InTaO3 (C2/m) by r2SCAN with the gap of HSE06, with independent particles -> largest principal static electronic refractive index n(0) 2.35, oscillator energy in the single-oscillator model of refractive index dispersion 5.1 eV
manganese gallium selenide MnGa2Se4 (I-42m) by hybrid DFT (HSE06) -> phonon mean free path at which the normalized cumulative κL reaches 0.5 (BTE with HSE06, T = 300 K) 89.7 nm, fractional four-phonon scattering rate Γ4/Γ_tot of heat-carrying phonons at 300 K from the HSE06 Boltzmann transport equation (BTE) 9.2 %
Cu5O2(AsO4)2 (P-1), element: Cu by harmonic phonons (r2SCAN+U, with PBEsol+U's Born charges) -> lowest optical phonon frequency at Γ from r2SCAN+U (negative if imaginary) 77 cm-1, highest Γ-point phonon frequency without LO-TO splitting (r2SCAN+U) 836 cm-1, min ωph(q) over cell-doubling q (r2SCAN+U, < 0 if imaginary) 47 cm-1, lowest phonon frequency ω_min in r2SCAN+U (negative if imaginary, otherwise set to 0) 0 cm-1, phonon ω_max (r2SCAN+U) 881 cm-1, average phonon frequency (r2SCAN+U) 369 cm-1
ZnAl2Te4 (I-4) by DFT (r2SCAN) -> largest eigenvalue of κ_lat (r2SCAN, phonon BTE, T = 300 K) 6.56 W/mK
calcium tin oxide Ca3Sn2O7 (Cmc21) by DFT (r2SCAN) -> r2SCAN phonon thermal conductivity in the a direction at 300 K from Boltzmann transport theory 4.11 W/mK, κL along b at 300 K (r2SCAN, phonon BTE) 4.87 W/mK, lattice thermal conductivity κL in the c direction at 300 K from the phonon BTE with the r2SCAN functional 5.31 W/mK, phonon mean-free-path at a normalised accumulated thermal conductivity of 0.5 at 300 K (Peierls–Boltzmann equation, r²SCAN) 42.5 nm, average LTC at 300 K excluding isotope scattering, from r2SCAN Boltzmann transport calculations 4.79 W/mK, four-phonon scattering rate of heat-carrying phonons normalized to their total rate at 300 K (Boltzmann equation, r2SCAN functional) 9.0 %
strontium magnesium gallium nitride SrMg2Ga2N4 (P4/m) by DFT (r2SCAN) -> modulus of elasticity in shear 70 GPa, modulus of elasticity in tension 179 GPa
pseudobrookite-type Al2TiO5 by r2SCAN with the gap of HSE06, with independent particles -> largest principal static electronic refractive index n(0) 1.96, oscillator energy in the single-oscillator model of refractive index dispersion 9.2 eV
scheelite-type HfGeO4 by hybrid DFT (HSE06) -> calculated lowest direct bandgap 6.40 eV, calculated band gap including spin-orbit coupling 6.22 eV, mass per unit volume 8.46 g/cm³, signed distance to the hull of all other phases (positive above) -17 meV/atom
GeV3O9 (P4/ncc) by r2SCAN+U -> bulk elastic modulus 19 GPa
CaNiAs2O7 (P-1) by r2SCAN+U -> net spin moment 0.00 μ_B/atom
Y5GeS4 (I4/m), (110)-oriented surface by DFT (r2SCAN) -> specific surface energy 0.96 J/m²
YNi4In6 (P-6m2) by DFT (r2SCAN) -> mean atomic volume 18.3 Å^3/atom
lithium nickel manganese oxide Li4Ni3Mn5O16 (P2/m) by hybrid DFT (HSE06) -> E_f -1.74 eV atom⁻¹
akimotoite (MgSiO3) (R-3) by Boltzmann equation in r2SCAN -> r2SCAN BTE coherent share of κ_lat at 300 K 1.86 %, lattice thermal conductivity anisotropy ratio κ_max/κ_min at 300 K (BTE, r2SCAN) 1.40, lattice contribution to the thermal conductivity along the least conducting axis at 300 K, calculated by solving the BTE with the r²SCAN functional 20.13 W/mK, ⟨Γ/ω⟩ (phonon BTE, r2SCAN, 300 K) 0.87 %, isotropic average of the lattice thermal conductivity at 300 K at the r2SCAN level 25.44 W/mK; vs measured: MgSiO3 (enstatite, Pbca): thermal conductivity = 4.34 W/(m K) (293 K)
aluminum tin fluoride AlSnF5 (Immm) by r2SCAN+rVV10 -> E_f -3.19 eV atom⁻¹
lead titanium oxide Pb3TiO5 (P21) by r2SCAN+rVV10 with the gap of HSE06, with independent particles -> largest principal static electronic refractive index n(0) 2.31, oscillator energy in the single-oscillator model of refractive index dispersion 6.7 eV